Simulation summary

## BaZrO₃/SrGe₀.₂₅Zr₀.₇₅O₃ heterostructure, pseudomorphic on LaInO₃(001)
a dielectric-dependent hybrid with spin–orbit coupling results
valence-band offset (BaZrO3 minus SrGe0.25Zr0.75O3): -0.133 eV
calculated band gap of BaZrO₃: 5.27 eV
calculated band gap of SrGe0.25Zr0.75O3: 5.91 eV